## cubic SiPd (F-43m)
r2SCAN results
density of states within about 0.2 eV of the Fermi level: 0.420 states/eV per atom
mean Fermi velocity: 10.17 10⁵ m/s
elastic constant C11: 98.54 GPa
elastic constant C12: 107.9 GPa
elastic constant C44: -11.01 GPa